When Au on the Pt site (site 1 of 3) in rhombohedral Yb3Pt4 (#148) (1 in 16) is calculated with SCAN+rVV10, the electronic density of states near the Fermi level (within about 0.4 eV) is 0.478 states/eV per atom.

We ran hybrid DFT (HSE06) on Hf on the Sc site in rhombohedral Sc3MoO6 (#148) (1 in 12) and found that its cell length a is 8.962 Å, its unit cell dimension c is 10.36 Å, its mean distance between the dopant and its 6 nearest neighbours is 2.129 Å and its relative change in volume per atom is 0.268 %.

We ran r²SCAN0 on monoclinic CaLa2Se4 (#10) and found that its calculated maximum bandgap in the neighbourhood of the Fermi energy is 2.955 eV and its calculated energy gap between occupied and unoccupied states is 2.955 eV.

We ran MACE-MPA-0 (machine-learned potential) on MnFePt2Ni7 (Cm) and found that its enthalpy of formation is -0.08 eV atom⁻¹.

When CsCl-type CaPd (#221) is calculated with DFT (r2SCAN) (remark: doubtful), the Fermi velocity averaged over the Fermi surface is 7.077 10⁵ m/s.

We ran r²SCAN+SOC on Sc on the Ca site in orthorhombic SrCaGaSi (#38) (1 in 7) (remark: doubtful: it includes the strain energy of another functional's geometry) and found that its substitution energy E_sub is 0.24 eV.

We ran SevenNet-l3i5 (machine-learned potential) on the (101) surface of Y2ScCu3 (P4/mmm) (12.7 Å film) and found that its surface energy per unit area is 1.09 J m-2.

When the (010) facet of monoclinic Ca3PdNi (#11) (4.2 Å film) is calculated with PET-OMat-S (machine-learned potential), the surface energy per unit area is 0.60 J m-2.